{"compound": "Co2AlSi", "space_group": "P2_1", "method": "r2SCAN meta-GGA", "density of states within about 0.4 eV of the Fermi level [states/eV per atom]": 0.370, "spin polarisation near the Fermi level [%]": -22.55, "largest spin moment on one atom [μB]": 0.649, "energy of mixing from CoSi and CoAl in the P213 structure [meV/atom]": -76.08}
{"compound": "Ba6IrO2", "space_group": "C2/m", "method": "r2SCAN+SOC", "density of states within about 0.4 eV of the Fermi level [states/eV per atom]": 0.660}
{"compound": "RuSn8", "space_group": "P-62m", "method": "vdW-DF2", "density of states within about 0.4 eV of the Fermi level [states/eV per atom]": 0.669}
{"compound": "CaY3Zr2N6", "space_group": "C2/m", "system": "neutral missing N atom (VN) (next to 2 Ca, 3 Y and 1 Zr), supercell size: 36 atoms", "method": "HSE06 hybrid DFT", "density of states within about 0.4 eV of the Fermi level [states/eV per atom]": 0.161}
{"compound": "ScSi", "space_group": "Pnma", "system": "Al atom occupying a Si lattice site (AlSi), 1 of 16 replaced", "method": "GGA-PBEsol", "density of states within about 0.4 eV of the Fermi level [states/eV per atom]": 0.536}
{"compound": "Hf5Zr3N8", "space_group": "P2/m", "system": "C atom occupying a N lattice site (CN) (site 1 of 4), C doping level: 6.25%", "method": "r2SCAN meta-GGA", "density of states within about 0.4 eV of the Fermi level [states/eV per atom]": 0.278}
{"compound": "CaSn2Bi2", "space_group": "Cmcm", "system": "neutral Bi interstitial, 30-atom cell", "method": "HSE12s", "density of states within about 0.4 eV of the Fermi level [states/eV per atom]": 0.427}
{"compound": "La3YSb4", "space_group": "Cmmm", "system": "neutral interstitial O atom (O_i), supercell size: 32 atoms", "method": "GGA-PBEsol", "density of states within about 0.4 eV of the Fermi level [states/eV per atom]": 0.207}
{"compound": "Nb2PtNi", "space_group": "P4/mmm", "system": "neutral antisite Pt on the Nb sublattice (PtNb), supercell size: 32 atoms", "method": "BEEF-vdW", "density of states within about 0.4 eV of the Fermi level [states/eV per atom]": 0.778}
{"compound": "Ca3Al4Sn2", "space_group": "P31m", "method": "GGA-PBEsol", "density of states within about 0.4 eV of the Fermi level [states/eV per atom]": 0.341}
{"compound": "CrFe2AlC", "space_group": "P4/mmm", "system": "Os substituting for Fe, 1 in 12", "method": "HSE12", "density of states within about 0.4 eV of the Fermi level [states/eV per atom]": 0.214, "spin polarisation near the Fermi level [%]": -15.54, "net spin moment of the cell [μB]": 41.83, "largest spin moment on one atom [μB]": 2.877}
{"compound": "Sc3RuGa2Zn3", "space_group": "P-62m", "method": "HSE06 hybrid DFT", "density of states within about 0.4 eV of the Fermi level [states/eV per atom]": 0.619, "highest zone-centre vibration of the computed cell [cm⁻¹]": 227.7}